Simulation summary

Within r2SCAN, Zr3MoRh2 [P-3m1, trigonal] is found to have a Re εr at 633 nm wavelength of -2.1 and an Im(ε) at 633 nm of 24. Within r2SCAN, Ca3ScHf2P6 [C2/m, monoclinic] is found to have a Re εr at 633 nm wavelength of 6.0 and an Im(ε) at 633 nm of 11. Within r2SCAN, La5Ru3In2 [I213, cubic] is found to have a Re εr at 633 nm wavelength of 6.3 and an Im(ε) at 633 nm of 25. Ca3Ni3Al [Cmcm, orthorhombic] was studied in r2SCAN, where its Re εr at 633 nm wavelength equals -4.5 and its Im(ε) at 633 nm equals 13. Within r2SCAN, Sr3Zn4Al4 [I-43m] is found to have a Re εr at 633 nm wavelength of -6.0 and an Im(ε) at 633 nm of 23. Within r2SCAN, CaPd2Sb2 [P4/nmm, tetragonal] is found to have a Re εr at 633 nm wavelength of -7.1 and an Im(ε) at 633 nm of 7.7. Mg2Ni3In [P63/mmc, hexagonal] was studied in r2SCAN, where its Re εr at 633 nm wavelength equals -9.7 and its Im(ε) at 633 nm equals 15. Within r2SCAN, AgCu2O4 [I41/a, tetragonal] is found to have a Re εr at 633 nm wavelength of 7.6 and an Im(ε) at 633 nm of 11. V2CS [R-3m, rhombohedral] was studied in r2SCAN, where its Re εr at 633 nm wavelength equals 0.14 and its Im(ε) at 633 nm equals 17. Ca3AgO4 [Pm-3m] was studied in r2SCAN, where its Re εr at 633 nm wavelength equals 0.15 and its Im(ε) at 633 nm equals 0.41. YPd7Te2 [I4/mmm] was studied in r2SCAN, where its Re εr at 633 nm wavelength equals -1.6 and its Im(ε) at 633 nm equals 21. Sc3Ni20B6 [Fm-3m] was studied in r2SCAN, where its Re εr at 633 nm wavelength equals -3.2 and its Im(ε) at 633 nm equals 23. ordered YMg0.5Zn1.5Pt2 [P-4m2, tetragonal] was studied in r2SCAN, where its Re εr at 633 nm wavelength equals -6.3 and its Im(ε) at 633 nm equals 18. Within r2SCAN, Ti5AuSb3 [P63/mcm] is found to have a Re εr at 633 nm wavelength of -0.24 and an Im(ε) at 633 nm of 15. Within r2SCAN, LaAuCd2 [Cmcm] is found to have a Re εr at 633 nm wavelength of -4.0 and an Im(ε) at 633 nm of 25. Within r²SCAN+rVV10, TlCuSbSe3 [P21/m, monoclinic] is found to have a Re εr at 633 nm wavelength of 15 and an Im(ε) at 633 nm of 9.1.